compound & theory & R at λ = 450 nm [%] & R at λ = 550 nm [%] & R at λ = 633 nm [%] & R at λ = 650 nm [%] \\
\hline
A15 AuTi3 & r²SCAN & 50 & 61 & 71 & 71 \\